DFT results

At the HSE06 level, ordered OsGa<sub>2.5</sub>Al<sub>0.5</sub> (space group Cmm2) (temperature: 300) shows a HSE06 κ<sub>ph</sub>(300 K) along the crystallographic c axis from the Peierls–Boltzmann equation of 5.66 W/mK.
According to HSE06, In<sub>2</sub>TeO<sub>6</sub> (indium tellurate) (space group P4<sub>2</sub>/mnm) (temperature: 300) has a HSE06 κ<sub>ph</sub>(300 K) along the crystallographic c axis from the Peierls–Boltzmann equation of 22.38 W/mK.
At the HSE06 level, GaMo<sub>2</sub>ReO<sub>8</sub> (space group Cm) (temperature: 300) shows a HSE06 κ<sub>ph</sub>(300 K) along the crystallographic c axis from the Peierls–Boltzmann equation of 7.69 W/mK.
According to HSE06, CaBeF<sub>4</sub> (calcium fluoroberyllate) (space group I4<sub>1</sub>/a) (temperature: 300) has a HSE06 κ<sub>ph</sub>(300 K) along the crystallographic c axis from the Peierls–Boltzmann equation of 3.00 W/mK.